Simulation summary

- Y6SiTe3Se2 (C2/m): PBEsol density of electronic states g(E) within roughly 0.4 eV on either side of the Fermi level 0.396 states/eV per atom
- Pd11SiIn4 (Immm), middle impurity pair: r2SCAN density of electronic states g(E) within roughly 0.4 eV on either side of the Fermi level 0.350 states/eV per atom
- L12 PdCu3 (Pm-3m): LDA density of electronic states g(E) within roughly 0.4 eV on either side of the Fermi level 0.365 states/eV per atom
- Sr2AsPF2 (Pm): PBEsol+D3(BJ) density of electronic states g(E) within roughly 0.4 eV on either side of the Fermi level 0.160 states/eV per atom
- SrPtCuAs2 (P4/nmm): PBEsol density of electronic states g(E) within roughly 0.4 eV on either side of the Fermi level 0.275 states/eV per atom
- YMn2B2 (I4/mmm), substitutional aluminum impurity at the boron site, substituted fraction x = 1/10: r²SCAN+rVV10 density of electronic states g(E) within roughly 0.4 eV on either side of the Fermi level 0.484 states/eV per atom, spin polarization around the Fermi energy -18.84 %, total magnetization of the cell 21.21 Bohr magnetons, largest on-site spin moment 2.304 Bohr magnetons
- MnGaGe (P4/nmm), Co substituting for Mn, 1 in 8: HSE06 density of electronic states g(E) within roughly 0.4 eV on either side of the Fermi level 0.262 states/eV per atom, spin polarization around the Fermi energy -14.39 %, total magnetization of the cell 26.24 Bohr magnetons, largest on-site spin moment 3.848 Bohr magnetons
- Y6PdIn2 (P-62m), substitutional zirconium impurity at the yttrium site (14-fold site), substituted fraction x = 1/18: PBEsol density of electronic states g(E) within roughly 0.4 eV on either side of the Fermi level 1.337 states/eV per atom
- CaAu2In (Fm-3m), substitutional gallium impurity at the gold site, substituted fraction x = 1/16: PBEsol density of electronic states g(E) within roughly 0.4 eV on either side of the Fermi level 0.375 states/eV per atom
- La2Cu2O5 (Pbam), substitutional indium impurity at the copper site, substituted fraction x = 1/8: HSE06 density of electronic states g(E) within roughly 0.4 eV on either side of the Fermi level 0.162 states/eV per atom
- Ti2Sn3Se10 (P-1), Te substituting for Se (site 2 of 5), 1 in 20: r²SCAN+D3(BJ) density of electronic states g(E) within roughly 0.4 eV on either side of the Fermi level 0.226 states/eV per atom
- AuCu7 (Fm-3m), neutral vacancy on the gold sublattice, calculated in a cell of 32 atoms: r2SCAN density of electronic states g(E) within roughly 0.4 eV on either side of the Fermi level 0.301 states/eV per atom
- MoCo3Si4 (R3), substitutional gallium impurity at the silicon site (next to 6 Co, 1 Mo and 6 Si), substituted fraction x = 1/16: r²SCAN-L density of electronic states g(E) within roughly 0.4 eV on either side of the Fermi level 0.758 states/eV per atom
- PtGe2 (P-1), neutral Pt-on-Ge antisite (site 1 of 2), 36-atom cell: HSE12s density of electronic states g(E) within roughly 0.4 eV on either side of the Fermi level 0.330 states/eV per atom
- YPt2Ni3 (P6/mmm), neutral yttrium on the platinum site, calculated in a cell of 36 atoms: r2SCAN density of electronic states g(E) within roughly 0.4 eV on either side of the Fermi level 0.761 states/eV per atom, spin polarization around the Fermi energy -39.85 %, largest on-site spin moment 0.555 Bohr magnetons
- Cu2InO4 (I41/a): LDA density of electronic states g(E) within roughly 0.4 eV on either side of the Fermi level 0.480 states/eV per atom, largest on-site spin moment 0.000 Bohr magnetons
- BaLa2Zn3 (P4/mmm): WC density of electronic states g(E) within roughly 0.4 eV on either side of the Fermi level 0.870 states/eV per atom
- Ta2AuAl (P4/mmm), substitutional germanium impurity at the aluminum site, substituted fraction x = 1/8: r2SCAN density of electronic states g(E) within roughly 0.4 eV on either side of the Fermi level 0.491 states/eV per atom
- TiS (P-6m2), substitutional tungsten impurity at the titanium site, substituted fraction x = 1/18: r2SCAN density of electronic states g(E) within roughly 0.4 eV on either side of the Fermi level 0.344 states/eV per atom
- Nb3VB4 (Pc): GAM density of electronic states g(E) within roughly 0.4 eV on either side of the Fermi level 0.304 states/eV per atom
- CaNiN (P42/mmc), substitutional palladium impurity at the nickel site, 12.5% Pd-doped: rev-vdW-DF2 density of electronic states g(E) within roughly 0.4 eV on either side of the Fermi level 0.482 states/eV per atom
- Mg8Au3Bi2 (Cmmm), neutral vacancy on the gold sublattice (12-fold site), calculated in a cell of 26 atoms: r²SCAN+rVV10 (remark: doubtful) density of electronic states g(E) within roughly 0.4 eV on either side of the Fermi level 0.281 states/eV per atom
- Ta2MoRh9 (P4/mmm), neutral vacancy on the rhodium sublattice (site 2 of 4), calculated in a cell of 48 atoms: HSE06 density of electronic states g(E) within roughly 0.4 eV on either side of the Fermi level 0.429 states/eV per atom
- CaPd2Zn2 (I4/mmm): r²SCAN+SOC density of electronic states g(E) within roughly 0.4 eV on either side of the Fermi level 0.316 states/eV per atom
- MgHf4InN2 (P-6m2): r²SCAN+rVV10 density of electronic states g(E) within roughly 0.4 eV on either side of the Fermi level 0.395 states/eV per atom
- 1T-PdTe2, substitutional iridium impurity at the palladium site, 25% Ir-doped: LDA (VWN) density of electronic states g(E) within roughly 0.4 eV on either side of the Fermi level 0.443 states/eV per atom
- MgLaCuGa (F-43m), Ag substituting for Mg, 1 in 8: HSE06 density of electronic states g(E) within roughly 0.4 eV on either side of the Fermi level 0.340 states/eV per atom
- TaSiTe (P4/nmm), substitutional iodine impurity at the tellurium site, substituted fraction x = 1/8: N12 density of electronic states g(E) within roughly 0.4 eV on either side of the Fermi level 0.475 states/eV per atom
- La5YIn6 (C2/m): HSE06 density of electronic states g(E) within roughly 0.4 eV on either side of the Fermi level 0.460 states/eV per atom
- Ti8Co3Ag (P4/mmm): PBEsol density of electronic states g(E) within roughly 0.4 eV on either side of the Fermi level 0.884 states/eV per atom, spin polarization around the Fermi energy 0.57 %, largest on-site spin moment 0.377 Bohr magnetons
- IrNi2Ge (P4/mmm): BEEF-vdW density of electronic states g(E) within roughly 0.4 eV on either side of the Fermi level 0.887 states/eV per atom
- YSc3Ni4 (R-3m), neutral vacancy on the yttrium sublattice, calculated in a cell of 32 atoms: mTASK density of electronic states g(E) within roughly 0.4 eV on either side of the Fermi level 0.597 states/eV per atom